First-principles data

With r2SCAN meta-GGA, we obtain for the recoil ejection of TiCl from the surface of initially bare TiN(100), then modified (added Cl: 11.2 per nm²) (kick along the outward normal to the group TiCl as a whole, which has 1 Ti-N and 4 Ti-Cl bonds to the surface and whose Ti lies 2.28 Å below the highest atom, 0.71 nm² cell at 0 K) a mean Bader charge ⟨q_N⟩ of its bonding partners before the recoil of -1.79 e.